Computed values

At the r2SCAN+rVV10 level, RhSbS4 (space group C2/m) shows an average volume per atom of 20.8 Å^3/atom.